Compound	Space group	Theory	Computed electronic band gap [eV]
SbB3O6	R3, #146	hybrid DFT (HSE06)	6.24
AlGaMgAgLiS5	P2_1, #4	hybrid DFT (HSE06)	3.62
IrSrAs	P2_13, #198	hybrid DFT (HSE06)	0.00
KTaSiO5	C2/c	hybrid DFT (HSE06)	5.12
Hf2Al3La2NaO12	I4_1/acd, #142	hybrid DFT (HSE06)	5.75
SnTi8Ge16O47	P1, #1	hybrid DFT (HSE06)	2.67
Ni3Co2Sr	P6/mmm, #191	DFT (r2SCAN)	0.00
Mo4Ba5SbO8F21	P1, #1	DFT (r2SCAN)	2.70
Pd10Mn9Ge8	R3m, #160	DFT (r2SCAN)	0.00
V2ScTe3	P6_322, #182	r2SCAN+rVV10	0.00
BiLuO4	I4_1/amd, #141	r2SCAN+rVV10	1.05
Ca7Ge9O24	P1, #1	DFT (r2SCAN)	1.89